DFT results

[LDA] YAg2Zn2 in I4/mmm (remark: without LO-TO splitting): highest Γ-point phonon frequency = 274 1/cm
[PET-MAD-S 1.6 (machine-learned potential)] NaAlS2 in R-3m (remark: without LO-TO splitting): highest Γ-point phonon frequency = 448 1/cm